First-principles data

GGA-PBEsol predicts that Ru2Al3 (I4/mmm) (Os2Al3-type structure, in tension along [100], other stresses relaxed) has a true stress at 1% tensile strain of 2.57 GPa, a true stress at 2.5% tensile strain of 6.13 GPa, a true stress at 5% tensile strain of 11.5 GPa, a true stress at 7.5% tensile strain of 16.1 GPa, a true stress at 10% tensile strain of 19.6 GPa and a true stress at 11.2% tensile strain of 20.6 GPa.